DFT results

LAK on r2SCAN geometries gives an In atom (neighbours O at 2.04, 2.05, 2.06 and 2.07 Å; nearest metal Zn at 3.10 Å; 4.34 Å from the defect) at an O vacancy with one H 2.7 Å away (charge 0; as H on metal; the missing O was bonded to 1 In and 3 Zn; the metals nearest to the vacant site are Zn at 1.9 Å, Zn at 2.0 Å, In at 2.2 Å, Zn at 2.2 Å and Zn at 3.1 Å) in a-InGaZnO (In:Ga:Zn = 5:1:6) (remark: a learned potential made the glass; it may ionize in a larger cell; this form is never the stable one in HSE06) a s-projected atomic spin population (PAW sphere) of 0.008 electrons, a p contribution to the atom's net spin in its projector augmented-wave (PAW) sphere of 0.003 electrons and a spin-up minus spin-down d occupation in the atom's PAW sphere of 0.000 electrons. DD-PBE0 on r2SCAN geometries gives an Sn atom inserted into amorphous La₂O₃ (EF at midgap) (remark: not checked against measurements; a learned potential made the glass; this method may prefer other sites) a q of the most stable charge state of 2 e. r2SCAN with semicore states gives an In atom (bonded to 6 O at 2.03 to 2.60 Å) in a-InGaO (In:Ga = 1:1) (quenched structure 5, no defects) (remark: such values missed their lab check, which had only other elements; a learned potential made the glass) a ¹¹⁵In nuclear quadrupole coupling constant (C_Q) of 287 MHz. LAK ΔSCF on r2SCAN geometries gives the O atom (of those within 4 Å) whose 1s level changes most at an O vacancy (charge +2) in low-density a-InGaZnO₄ (ρ = 5.24 g/cm³) (remark: not checked against measurements; a learned potential made the glass; some sites aren't minima in HSE06; most sites include a lasting rearrangement of the glass) a dispersion (1 s.d.) of oxygen 1s core-level shifts among 35 sites of 0.55 eV. rev-vdW-DF2//r2SCAN+rVV10 predicts that the reaction N-H* + SiMe4 → N-SiMe3* + CH4 (first ligand exchange) on β-Si₃N₄(0001) terminated with 6.0 NH₂ and 6.0 NH groups per nm² (lateral cell size 1.50 nm²) (remark: not checked against measurements) has an adsorption energy prior to reaction (negative values indicate binding) of -0.39 eV, a net energy change from isolated reactants to isolated products of -0.90 eV, an energy of reaction with all products still adsorbed, relative to the isolated reactants of -1.03 eV and an energy change on desorption of the product molecule (adsorbed → gas) of 0.13 eV. RPBE ΔSCF on r2SCAN+rVV10 geometries predicts that an O atom (in Cl3MoO; bonded to Mo, and to Ir of the surface) of reacted MoOCl4 (split into Cl3MoO (on Ir and O) and Cl (on Ir)) on Ir(111), with a quarter layer of O in fcc hollows (2×2) (coverage 0.98 per nm²) (remark: its lab check passed, but had no case like this; other products may be lower) has an O 1s core-level binding energy (CLBE, Fermi-level reference, aligned to one measured peak) of 530.36 eV. r2SCAN+rVV10//rev-vdW-DF2 predicts that the reaction chd* → cyclo[CH2CHCHCHCHCH]* + H* on Rh(111) precovered with 2.5 Me-amd per nm² (1.57 nm² cell, Me-amd: N,N'-dimethylacetamidinate, chd: 1,3-cyclohexadiene) (remark: the same calculation in rev-vdW-DF2 missed its lab check on clean surfaces' barriers; any barrier to entering the layer is left out; the slab's lower magnetic state isn't used) has an energy of the activated complex relative to the reactant in the gas phase of -1.96 eV. HSE06 gives a complex of a boron-for-aluminum substitution and a gallium-for-aluminum substitution (B_Al–Ga_Al) in wurtzite AlN (charge +1, spin 1/2, about C1 symmetry, nucleus: Al with 4 N at 1.87 to 1.90 Å, 1.9 Å from the atom with the most spin) (remark: the isotropic part lacks core polarization) a ²⁷Al isotropic hyperfine coupling constant of -24.5 MHz and a b(²⁷Al) = (A∥ − A_iso)/2 of 1.39 MHz. PBEsol predicts that a complex of an oxygen-for-selenium substitution and a vacancy on the selenium sublattice (O_Se–V_Se) in 2H-WSe₂ [P6₃/mmc] (2H polytype, at the measured lattice, charge 0, C3v symmetry, local vibrational mode: the 2nd highest of 2, 2-fold degenerate) has a vibrational frequency in the harmonic approximation of 487 cm⁻¹. r2SCAN predicts that an excess sulfur atom in a-Ru₅₀Ta₅₀ (in one cell, at the most stable site, with nearby atoms Ru 2.33, Ru 2.39, Ta 2.44, Ta 2.46, Ta 2.48, Ru 2.50, Ta 2.76, Ru 2.82 Å away) (remark: a learned potential made the glass) has a sulfur vibrational wavenumber in the fixed host (lowest of three modes) of 261 cm⁻¹, an intermediate of the three vibrational eigenfrequencies of the S atom in a static host of 308 cm⁻¹ and a wavenumber of the highest of three localised sulfur modes in a rigid host of 382 cm⁻¹. r2SCAN+rVV10 predicts that the etch step H(g) → H (on the site's own C), with the surface's Si-C (the named bond) parted, which frees CH4 (the first reaction of H• near the C-Si back bond of (*Si)CH3; once the site has reacted with 2 H2) on 4H-SiC(000-1), with one H on each top C atom (0.98 nm² cell) (remark: on the hexagonally stacked one of this polytype's two terraces) has a newly formed C–H bond distance in the product state of 1.09 angstrom. HSE06 gives a palladium-for-gallium substitution (Pd_Ga) in luzonite-type Ga₃AlAs₄ (chemically ordered alloy) a ZPL position for electron capture by a center of charge 0 of 1.03 eV. HSE06 + one-dimensional multiphonon theory predicts that a complex of substitutional gold and an interstitial sodium atom (Au_Si–Naᵢ) in diamond cubic Si [Fd3̄m] (net spin moment: 0 μB for charge 0, 1 μB for charge -1, metastable defect configuration for charge 0) (remark: the spin is unsure; a lower electronic state was found; the carrier changes its orbital on the way; other routes probably dominate; such values missed their lab check badly, and real capture can be far faster) has an electron capture cross section by direct multiphonon emission at room temperature for the defect in charge state 0 of 1.6e-19 cm², an electron capture cross section by direct multiphonon emission at 150 K for the defect in charge state 0 of 3.6e-21 cm², an electron capture cross section by direct multiphonon emission at 450 K for the defect in charge state 0 of 1.5e-18 cm², an electron trapping coefficient at room temperature via direct multiphonon emission, trap charge state 0 prior to capture of 3.4e-12 cm³/s and an apparent activation energy for thermally activated electron capture, from σn(T) near 300 K, capture at charge 0 of 0.15 eV. HSE06 gives a complex of a zinc-for-gallium substitution and a zinc-for-gallium substitution (Zn_Ga–Zn_Ga) in monoclinic Ga₂O₃ (charge -1, spin 1/2, on the Ga site with 4 O at a mean 1.84 Å and the Ga site with 4 O at a mean 1.84 Å, about Cs symmetry, nucleus: O with 3 Ga at 1.85 to 1.99 Å, 2.55 Å from the atom with the most spin) an isotropic ¹⁷O HFCC of -25.0 MHz, an axial component of the ¹⁷O hyperfine tensor, (A∥ − A_iso)/2 of -16.8 MHz, a nuclear quadrupole coupling constant of ¹⁷O of 4.23 MHz, an EFG asymmetry (Vxx − Vyy)/Vzz of 0.04, a net spin within the atom's Voronoi cell of 0.094 electrons and a s-projected spin magnetization within the atom's PAW sphere of 0.004 electrons. harmonic transition-state theory on r2SCAN+rVV10//rev-vdW-DF2 gives the reaction Al(acac)I* → AlI* + acac* on Al-terminated NiAl(100) (acac: acetylacetonate) (remark: the same calculation in rev-vdW-DF2 missed its lab check on barriers) a lg(k_fwd/s⁻¹) at 200 °C of 1.6, a lg(k_fwd/s⁻¹) at 300 °C of 3.7, a lg(k_fwd/s⁻¹) at 400 °C of 5.2 and a lg(k_rev/s⁻¹) at 300 °C, site-normalised, unit coverages of 5.2. HSE06 predicts that Gd,F-codoped monoclinic HfO₂ (P21/c) with Gd on 12.5% of cation sites and F on 6.25% of anion sites (cell and ions relaxed to zero stress, single Hf₂₈Gd₄O₆₀F₄ SQS cell) (remark: not checked against measurements) has an average high-frequency dielectric constant ε∞ of 4.11.